Calculated properties

Task: estimate the rev-vdW-DF2 result for adsorbed F atom on Rh(100).
Answer: closest F(ads)–Rh(surf) contact 2.10 angstrom

Q: What does ωB97M-V//r2SCAN+rVV10 give for ZrCl₄ adsorbed on the bare a-Al₂O₃ surface (a = amorphous) (coverage 0.90 per nm², reacted: split into ZrCl3 (on Al and O) and Cl (on Al), 1 Zr-Cl bond opened) (remark: not checked against measurements; one small patch, and a learned potential made the glass; other products may be lower)?
A: The reaction energy for chemisorption from the gas, with reaction at the surface (negative = exothermic) is -3.30 eV.

Q: What does rev-vdW-DF2 give for interstitial F in the subsurface of Si-terminated tetragonal MoSi₂(112) (most favorable subsurface site in the 2.15–4.3 Å depth range for the most weakly adsorbed atom at a coverage of 9.7 F atoms per nm² (8 per supercell), the rest left on the surface) (remark: a whole plane shifted sideways, so it may depend on the slab's size)?
A: The height of the fluorine atom over the uppermost atoms of the pristine surface is -3.06 angstrom, the F–Si nearest-neighbour distance is 1.79 angstrom, the F–Mo nearest-neighbour distance is 2.14 angstrom, the minimum separation between this F and the remaining F adatoms is 4.15 angstrom and the F Bader charge is -0.92 e.

Q: What does a mean-field microkinetic model on rev-vdW-DF2 (worse than guessing on published processes) give for thermal ALD of Cu on the Cu(111) surface from alternating pulses of [CuCl]3 and N₂H₄ (doses: 10 Pa for 2 s then 100 Pa for 10 s, with 5 s purges) (remark: this model missed its lab check; growth may be false or begin too cold, as the functionals may put it too far downhill; self-limited growth)?
A: The net number of Cu atoms deposited per unit area per cycle at 200 °C is 0.15 atoms/nm².

Task: estimate the DFT-PBEsol result for the band of the C-H stretch of CH2 bonded to two C (the higher in wavenumber of 2 such; one mode per cell) at the reacting site after the step Ru(chd)(CO)3 → Ru(chd)(CO)2* + CO (chd = 1,3-cyclohexadiene) on (101) surface of α-cristobalite SiO₂ with 4.9 Q³ silanols/nm² (supercell cross-section 1.6 nm²) (remark: such values missed their lab check in r2SCAN+rVV10; the product may have lower forms).
Answer: ω_harm 2983 cm-1

Task: estimate the DFT-r2SCAN result for an extra C atom in amorphous Ta75Si25 (in one cell, at the highest saddle of the easiest endless path, with nearby atoms Si 1.95, Ta 2.04, Ta 2.06, Ta 2.16, Ta 2.46 Å away) (remark: a learned potential made the glass).
Answer: imaginary wavenumber of C with the host held fixed, lowest of its three modes 88 cm-1, median of the three carbon vibration frequencies in the frozen-host approximation 592 cm-1 and vibrational frequency ν_max of C (highest of 3 modes, fixed host) 778 cm-1

Q: What does DFT-HSE06 give for a vacancy–Zr defect pair (v_O–Zr_Hf) in ferroelectric orthorhombic HfO₂ (charge -1, spin 1/2, on the O site with 4 Hf at a mean 2.18 Å, about C1 symmetry, nucleus: Zr with 6 O at 2.10 to 2.42 Å, part of the defect and with the most spin) (remark: hardly checked against measurements for such a metal; much of the isotropic part may be the PAW potential's error; the isotropic part is numerically unsure by about 3 MHz; the electron may be partly the host's own; the orbital term is left out, and may be large; the isotropic part lacks core polarization)?
A: The ⁹¹Zr isotropic hyperfine coupling constant is 45.7 MHz.

Task: estimate the PBEsol on r2SCAN geometries result for Y migration by the vacancy mechanism in Ti2AlN [P63/mmc] (on Al's site, paired with a vacancy of Al) (remark: the same calculation in r2SCAN missed its lab check; an upper bound; diffusion in real samples may be far faster).
Answer: activation energy for diffusion including the vacancy formation energy relative to bulk aluminum 3.58 eV

Task: estimate the PW6B95-D3(BJ)//ωB97X-D3(BJ) result for the gas-phase protolysis MoO2(acac)2 + HCOOH → MoO2(HCOO)(acac) + Hacac (Hacac: acetylacetone (enol), acac: acetylacetonate) (remark: the same calculation in ωB97M-V missed its lab check on activation energies; the saddle lies below the separated products).
Answer: ΔH‡(298 K) relative to separated reactants on the singlet surface -7.6 kJ/mol

Q: What does HISS give for oxygen interstitial near the heterointerface of an amorphous HfO₂ film on amorphous SiO₂ (site in a-HfO₂ at 6.0 Å from interface no. 1, bound to 2 O in the +2 state and to 3 Hf in the -2 state) (remark: one site in one model; shallow levels aren't counted; includes a wider rearrangement of the stack; the defect moves or rebonds away from this site; its depth differs with its charge)?
A: The stable charge state at the VBM of amorphous HfO₂ is 2 e and the charge state of lowest formation energy at the conduction band minimum of amorphous HfO₂ is -2 e.

Q: What does DFT-HSE06 give for H at an interstitial site (Hᵢ) in diamond-cubic Ge [Fd-3m] (at the measured lattice, charge 0, spin 1/2, about D3d symmetry, nucleus: Ge with 4 Ge at 2.44 to 2.45 Å, 7.66 Å from the atom with the most spin, mean of 6 alike) (remark: this charge is never the stable one; probably depends on the cell's size)?
A: The atomic spin population (Voronoi partitioning) is 0.007 electrons, the integrated s spin density inside the atomic PAW sphere is 0.002 electrons and the l = 1 component of the spin population in the atom's PAW sphere is 0.002 electrons.

Task: estimate the r2SCAN ΔSCF on r2SCAN+rVV10 geometries result for a Cl atom (bonded to Ti of the surface) of the adsorbed product of the step AlCl3 → AlCl2* + Cl* on pristine TiN (100) facet (adsorbed at an areal density of 0.86/nm²) (remark: not checked against measurements; the product may have lower forms).
Answer: Cl 2p3/2 binding energy shift relative to Cl bonded to Al in gas-phase AlCl₃ (work function of the adsorbate-free surface added) -5.74 eV, Cl 2p3/2 BE shift, initial-state part (adsorbate-free surface WF added, reference: Cl bonded to Al in gas-phase AlCl₃) -3.02 eV and Cl 2p3/2 BE shift due to final-state effects, referenced to Cl bound to Al in AlCl₃ vapor (WF of the adsorbate-free surface added to the BE) -2.72 eV